DFT results

Task: estimate the PBE0-D3(BJ)//ωB97X-D3(BJ) result for the gas-phase dissociative electron attachment e⁻ + SiH(OEt)2 → SiH(OEt)⁻ + OEt (remark: not checked against measurements; a structure keeps a stray imaginary mode).
Answer: 0 K thermochemical threshold energy 2.77 eV

Task: estimate the r2SCAN+rVV10 result for initially clean monoclinic HfO2(-111) with 3.1 HCl per nm² adsorbed (1.31 nm² surface cell) (remark: a rebuilt layer, which a real surface needn't reach).
Answer: initial-state mean Bader charge of the surface oxygen atoms that go on to bond 1 added H -1.28 e, mean Bader charge of surface O bonded to 1 added H, after modification -1.31 e, dbb(O–Hf), mean over intact back bonds, before modification, surface O bonded to 1 added H 2.021 Å and dbb(O–Hf), mean over intact back bonds, after modification, surface O bonded to 1 added H 2.148 Å